Formula; System; Method; Remark; Result
Al substituting Co at the coincidence heterointerface of B20-structure CoSi(001) with O-terminated α-quartz SiO2(0001); substitutional on Co (1.3 Å from the interface plane, one solute per 1.54 nm²), 8:7 commensurate cells, misorientation 0°, SiO2 strains 2.9% and 1.8%; r²SCAN; "not checked against measurements; an idealized interface, with no sites tried inside the SiO2; the partner has distorted; r2SCAN probably overstates its magnetism; the host has moments that may be an artifact; the interface was relaxed in a higher electronic state"; segregation energy relative to a substitutional site in bulk CoSi (negative = favorable segregation) -2.16 eV
Cl substituting for Co at the coincidence interface of B20 CoSi(001) with Ti(0001); one solute atom per 1.15 nm², matched at 6:15 surface cells, rotated by 0°, Ti strained by 3.4% and -0.5%; RPBE; "not checked against measurements; an idealized interface, with no sites tried inside the Ti; the partner has distorted; a lower, rearranged form isn't counted; the interface was relaxed in a higher electronic state; the solute relaxes over 1 Å off that site"; segregation energy at the most stable site, relative to a substitutional site in bulk CoSi (negative = favorable segregation) -5.15 eV